Computed values

Li on the vanadium site (Li_V) in TaV₂ Laves phase (space group Fd-3m, cubic) (1 out of 16) was studied in r²SCAN, where its density of states within about 0.4 eV of the Fermi level equals 1.035 states/eV per atom. Within GGA-PBEsol, Nb on the In site (NbIn) (site 1 of 2) in InSb-IV (space group Cmcm, orthorhombic) (1 out of 12) (remark: doubtful: a missing or small moment may come from starting with too little spin, or none) is found to have a density of states within about 0.4 eV of the Fermi level of 0.473 states/eV per atom. Within r²SCAN, neutral interstitial O (Oᵢ) in YbAgO₂ (space group R-3m, rhombohedral) (cell size N_atoms = 28) (remark: doubtful) is found to have a density of states within about 0.4 eV of the Fermi level of 2.278 states/eV per atom. Within MS0, a neutral Y vacancy (VY) (next to 3 S and 3 Se) in Y₈CSe₃S₄ (space group R-3m, rhombohedral) (cell size N_atoms = 32) is found to have a density of states within about 0.4 eV of the Fermi level of 0.327 states/eV per atom. Within GGA-PBEsol, W₃GeSi₅ (space group Fmm2, orthorhombic) is found to have a density of states within about 0.4 eV of the Fermi level of 0.150 states/eV per atom. Neutral interstitial H (Hᵢ) in Sr₂Ir₃CuGa₄ (space group P-4m2, tetragonal) (cell size N_atoms = 30) was studied in BEEF-vdW, where its density of states within about 0.4 eV of the Fermi level equals 0.458 states/eV per atom. Within GGA-PBEsol, Sn on the vanadium site (Sn_V) (7-fold site) in V₅S₄ (space group I4/m, tetragonal) (1 out of 15) is found to have a density of states within about 0.4 eV of the Fermi level of 0.691 states/eV per atom. Neutral interstitial Rh (Rhᵢ) in Sr₃Rh₂Cu (space group R-3c, rhombohedral) (cell size N_atoms = 24) was studied in HSE, where its density of states within about 0.4 eV of the Fermi level equals 0.451 states/eV per atom. Within GGA-PBEsol, In substituting for Sn in Sc4RuRh2Sn (space group R-3m) (1 in 4) is found to have a density of states within about 0.4 eV of the Fermi level of 0.508 states/eV per atom. CaHfIr (space group P4/nmm, tetragonal) was studied in HSE, where its density of states within about 0.4 eV of the Fermi level equals 0.762 states/eV per atom. Within r²SCAN, Li on the Zn site (LiZn) (site 1 of 2) in CrZn₆ (space group I4/mmm, tetragonal) (1 out of 24) is found to have a density of states within about 0.4 eV of the Fermi level of 0.343 states/eV per atom, a spin polarisation near the Fermi level of 0.18 %, a net spin moment of the cell of 0.442 μB and a largest spin moment on one atom of 3.155 μB. Within r²SCAN, Hf on the Nb site (HfNb) in NbPtSi (space group Pnma, orthorhombic) (1 out of 8) is found to have a density of states within about 0.4 eV of the Fermi level of 0.506 states/eV per atom.